Calculated properties

monoclinic Cd1 Mg2 Te4 Zn1 in Cm, uniaxial ε_[001] = -1.5%, ε_⊥ = 0 / r2SCAN / hole mass (harmonic mean over directions) 0.396 m_e / energy relative to the unstrained cell 1.568 meV/atom / uniaxial stress, positive in tension -0.952 GPa
tetragonal Mg2 O3 Zn1 in I4/mmm, biaxial ε_∥ = +0.5%, (100) plane / LDA (remark: doubtful) / hole mass (harmonic mean over directions) 0.804 m_e
tetragonal K2 O7 Pb1 Ta2 in I4/mmm / LDA / hole mass (harmonic mean over directions) 1.040 m_e / shear modulus (Hill average) 61.70 GPa / Young's modulus (Hill average) 158.8 GPa / elastic constant C11 324.1 GPa / elastic constant C12 63.69 GPa
SnGeO4 in Cm / PBEsol (remark: doubtful: two programs disagree under PBEsol) / hole mass (harmonic mean over directions) 6.614 m_e
rhombohedral Ca1 O8 Rb2 Se2 in R-3m / OFR2 (remark: doubtful) / hole mass (harmonic mean over directions) 3.891 m_e
monoclinic C8H6N2S6 in P21/c / LDA / hole mass (harmonic mean over directions) 1.058 m_e
trigonal Be1 Cd3 Se1 Te3 in P3m1 / MVS / hole mass (harmonic mean over directions) 0.449 m_e
orthorhombic Mg1 O6 Zn5 in C222, biaxial ε_∥ = +1.6%, (010) plane / PBEsol / hole mass (harmonic mean over directions) 0.519 m_e / energy relative to the unstrained cell 1.674 meV/atom / mean in-plane stress, positive in tension 1.443 GPa
rhombohedral Ag6 As1 P1 S6 in R3 / vdW-DF2 / hole mass (harmonic mean over directions) 0.800 m_e
tetragonal Bi1 K2 Mg2 Sb1 in P4mm / r2SCAN / hole mass (harmonic mean over directions) 0.522 m_e / shear modulus (Hill average) 15.35 GPa / Young's modulus (Hill average) 37.93 GPa / elastic constant C11 56.67 GPa / elastic constant C12 6.92 GPa
monoclinic Br6 Sn1 Zr1 in C2/m / r2SCAN+D3(BJ) (remark: doubtful) / hole mass (harmonic mean over directions) 0.438 m_e
monoclinic C8H18N2O4 in C2/m, 2 GPa / GLLB-SC (remark: doubtful) / hole mass (harmonic mean over directions) 2.002 m_e
cubic Li1 Rh1 Tl1 V1 in F-43m / PBEsol / hole mass (harmonic mean over directions) 0.307 m_e / shear modulus (Hill average) 37.21 GPa / Young's modulus (Hill average) 102.6 GPa / elastic constant C11 173.1 GPa / elastic constant C12 124.5 GPa
triclinic C14H4Br10 in P-1, 1 GPa / rVV10 / hole mass (harmonic mean over directions) 2.252 m_e
cubic Mg1 O1 in Pm-3m, 12 GPa / optB88-vdW / hole mass (harmonic mean over directions) 1.286 m_e
C12H14N4O6Zn in P-1 / HSE06+D3(BJ) (remark: doubtful) / hole mass (harmonic mean over directions) 3.332 m_e